DFT results

## a-In–Ga–Zn–O with cation ratio In:Ga:Zn = 5:1:3, O atom (bonded to 1 In, 1 Ga and 2 Zn at 1.93 to 2.23 Å), pristine, quenched model 5
LAK on r²SCAN geometries results
remark: such values missed their lab check; a learned potential made the glass
electric quadrupole coupling constant C_Q of the O-17 nucleus: -2.91 MHz

## a-In–Ga–Zn–O with cation ratio In:Ga:Zn = 1:3:6, O atom (bonded to 3 Zn; 3.90 Å from the defect) at interstitial H (charge +1; as a hydroxyl; nearest metals Zn at 2.4 Å, Zn at 2.4 Å, Zn at 2.6 Å, Ga at 2.8 Å and Zn at 2.8 Å)
DFT-r2SCAN results
remark: such values missed their lab check; a learned potential made the glass; includes a lasting rearrangement of the glass
electric quadrupole coupling constant C_Q of the O-17 nucleus: 3.65 MHz
electric field gradient asymmetry parameter: 0.07

## a-In–Ga–Zn–O with cation ratio In:Ga:Zn = 3:2:1, O atom (bonded to 3 In and 1 Zn; 2.62 Å from the defect) at interstitial H (charge +1; as a hydroxyl; nearest metals Ga at 2.2 Å, Ga at 2.4 Å, Zn at 2.5 Å, In at 3.0 Å and In at 3.0 Å)
LAK on r²SCAN geometries results
remark: such values missed their lab check; a learned potential made the glass
electric quadrupole coupling constant C_Q of the O-17 nucleus: 2.26 MHz

## amorphous In-Ga-Zn oxide (In:Ga:Zn = 1:1:2), O atom (bonded to 4 Zn; 2.87 Å from the defect) at an O vacancy holding two H (charge 0; as two H on metals; the missing O was bonded to 1 In, 1 Ga and 2 Zn; nearest metals In at 2.1 Å, Zn at 2.1 Å, Zn at 2.1 Å, Ga at 2.5 Å and Zn at 3.4 Å)
LAK on r²SCAN geometries results
remark: such values missed their lab check; a learned potential made the glass
electric quadrupole coupling constant C_Q of the O-17 nucleus: 2.09 MHz